Simulation summary

crystal & system & functional & remark & atoms-in-molecules (AIM) charge on W in the ground state [e] & W Bader charge (core-hole state, incl. hole charge) [e] \\
\hline
0.5 ML O(3-fold hollow)/W(110)-(2×1) & surface W atom (bonded to H, 2 O and 10 W; 1.1 Å below the adsorbate-free surface's top heavy atom) beside the adsorbed product of the step N2H4 → NHNH2* + H* (N2H4 dissociates at a bond to H), at a coverage of 0.88/nm² & r²SCAN on r²SCAN+rVV10 geometries & the product may have lower forms & 0.78 & 0.21 \\